Computed values

Within r2SCAN on r2SCAN+rVV10 geometries, an O vacancy at the 180° domain wall on (010) in polar orthorhombic (Pca2₁) Hf0.5Zr0.5O2 (with the tetragonal pattern reversed and the polar layers in register, which is locally Pbca, cations ordered in planes that alternate along c, at +1% biaxial strain across the polar axis, charge +2, defect at (0.25, 0.75, 0.25) of the non-polar parent's cell, 3-fold O site, one defect per 53 Å² of wall, wall moving with oxygen crossing the cation plane) (remark: not checked against measurements; uncorrected for its images' field, which can attract the wall) is found to have a barrier for the wall to step through the defect (easier direction) of 0.949 eV, a barrier for the wall to step through the defect (harder direction) of 1.067 eV, a highest overall climb for the wall to pass the defect (easier direction) of 1.148 eV and a highest overall climb for the wall to pass the defect (harder direction) of 1.149 eV.